DFT results

formula, space group, system, theory, remark, result
beta-Ga2O3, -, "C in an interstitial position (C_i), charge +3, spin 1/2, about Cs symmetry, nucleus: O with 1 C at 1.35 Å and 1 Ga at 1.96 Å, 1.35 Å from the atom with the most spin", HSE06, this charge is never the stable one, Fermi contact hyperfine coupling a_iso of ¹⁷O -48.8 MHz; ¹⁷O axial hyperfine parameter b with A∥ = a + 2b -11.6 MHz; ¹⁷O NQCC -7.20 MHz; EFG asymmetry parameter η 0.83; Voronoi spin population of the atom 0.066 electrons; PAW-sphere s spin population of the atom 0.005 electrons
Mo(110) with a terrace I density of 3.6 per nm², -, "etch step *MoI + *I → MoI2(g) (the Mo is an adatom, and takes I from the terrace), 1.12 nm² surface cell", r²SCAN+rVV10, not checked against measurements; other bonds change too, activation energy Ea 0.28 eV; reverse activation barrier relative to the adsorbed products 0.26 eV
Si(110) with all other surface sites terminated by H, -, "reaction AsH2* + H* → AsH* + H2(g) (elimination from an adsorbed fragment; the group's H leaves with the other site's H) at two bonded surface atoms (Si-AsH2 and Si-H), 1.25 nm² supercell", HSE06-D3(BJ)//r²SCAN+rVV10, not checked against measurements; the path's product lies well above the lowest, "ΔE_rxn (to separated products) 2.08 eV; reaction energy (to the adsorbed products, before desorption) 2.04 eV; E_des of the gas-phase product 0.04 eV"
ZnInGaO4, R3m, Ag on the In site (Ag_In), DD-RSH-CAM, -, "nearest-neighbour Ag–O distance, charge state -1 2.18 Å; Ag off-site displacement, q = -1 0.03 Å; nearest-neighbour Ag–O distance, charge state -2 2.40 Å; Ag off-site displacement, q = -2 0.16 Å"
O at an interstitial site in amorphous In-Ga oxide (In:Ga = 1:5 at. ratio), -, "where at net charge 0 the defect is a peroxide dumbbell, its two O ends bound to Ga at 1.91/2.07 Å and 1.98/2.29 Å respectively", HISS, "a learned potential made the glass; not checked against measurements, and a related check on crystals missed; a single hole may be bound too weakly; one site in one model", effective electron correlation energy (U) -0.40 eV
Al(Me-amd)(CH3)2 adsorbed on Al-terminated RuAl(100), -, "Me-amd: N,N'-dimethylacetamidinate", optB88-vdW//rev-vdW-DF2, the same calculation in rev-vdW-DF2 missed its lab check on binding energies, "ΔG of adsorption at 200 °C and a pressure of 10 Pa, harmonic adsorbate model -0.13 eV; ΔG of adsorption at 300 °C and a pressure of 10 Pa, harmonic adsorbate model 0.25 eV; ΔG of adsorption at 400 °C and a pressure of 10 Pa, harmonic adsorbate model 0.63 eV"
Si4O5N2 glass, -, "reaction Si-N + NH3 → Si-NH2 + H-N of one molecule with one Si-N bond, at one Si–N bond (1.81 Å) chosen for its low-lying transition state, where the attacked Si has 2 O and 2 N neighbors and the leaving N has 3 Si, at 86° and 150° to the bond", r²SCAN+rVV10, this method missed its lab check on reaction energies; a learned potential made the glass, reaction energy relative to the gas-phase molecule and the pristine glass (negative = exothermic) -0.41 eV
ruthenium interstitial in amorphous Ta36Si14N50, -, "initial guess: largest voids, structure relaxed, mean across sites", r²SCAN, this method missed its lab check; a learned potential made the glass; the glass settled further at some sites; single hops understate the barrier to diffusion, "smallest single-jump activation barrier 1.38 eV; E_sol(TS) of the lowest-barrier hop, ref. bulk Ru 1.84 eV"